When orthorhombic ordered Si$_{2.5}$Ge$_{0.5}$SnC (space group Imm2) is calculated with DFT-PBEsol (remark: doubtful: the cell and its end members may not have kept one structure), the mixing enthalpy with respect to Imm2 Si$_5$Ge$_3$Sn$_2$ and Imm2 Si$_5$C$_3$Sn$_2$ is -39.81 meV per atom.